- LiO6OsSm2 (space group P21/c): DFT-HSE06 (remark: 4f levels left out) theoretical band gap 2.42 eV
- ZrRh4Zn2Si (space group P4/mmm): DFT-HSE06 theoretical band gap 0.00 eV
- MgIn2Sn (space group Cmmm): DFT-HSE06 theoretical band gap 0.00 eV
- Y2FeZn (space group P4/mmm): DFT-r2SCAN theoretical band gap 0.00 eV